At the r²SCAN level, the silver titanium fluoride AgTiF$_{6}$ [No. 2] shows a mean onsite force constant of the silver atoms of 201 N/m, a mean onsite force constant of the titanium atoms of 448 N/m and a mean onsite force constant of the fluorine atoms of 124 N/m.

According to r²SCAN, the barium iridium oxide Ba$_{5}$Ir$_{2}$O$_{9}$ [No. 150] has a mean onsite force constant of the barium atoms of 102 N/m, a mean onsite force constant of the iridium atoms of 623 N/m and a mean onsite force constant of the oxygen atoms of 150 N/m.

At the r²SCAN+U level, AlCrGeO$_{6}$ [No. 102] shows a mean onsite force constant of the aluminum atoms of 278 N/m, a mean onsite force constant of the chromium atoms of 414 N/m, a mean onsite force constant of the germanium atoms of 346 N/m and a mean onsite force constant of the oxygen atoms of 263 N/m.

According to r²SCAN, the lithium dysprosium oxide LiDyO$_{2}$ [No. 62] has a mean onsite force constant of the lithium atoms of 81 N/m, a mean onsite force constant of the dysprosium atoms of 257 N/m and a mean onsite force constant of the oxygen atoms of 161 N/m.

At the r²SCAN level, Rb$_{6}$Si$_{2}$O$_{7}$ [No. 14] shows a mean onsite force constant of the rubidium atoms of 47 N/m, a mean onsite force constant of the silicon atoms of 695 N/m and a mean onsite force constant of the oxygen atoms of 239 N/m.

According to r²SCAN+rVV10, PtAu2F8 [P-1] has a mean onsite force constant of the platinum atoms of 831 N/m, a mean onsite force constant of the gold atoms of 325 N/m and a mean onsite force constant of the fluorine atoms of 153 N/m.

At the r²SCAN+U level, FeSbO2F2 [C2/c] shows a mean onsite force constant of the iron atoms of 272 N/m, a mean onsite force constant of the antimony atoms of 279 N/m, a mean onsite force constant of the oxygen atoms of 203 N/m and a mean onsite force constant of the fluorine atoms of 109 N/m.

At the r²SCAN+U level, the manganese indium gallium fluoride MnInGaF$_{6}$ [No. 149] shows a mean onsite force constant of the manganese atoms of 167 N/m, a mean onsite force constant of the indium atoms of 24 N/m, a mean onsite force constant of the gallium atoms of 360 N/m and a mean onsite force constant of the fluorine atoms of 109 N/m.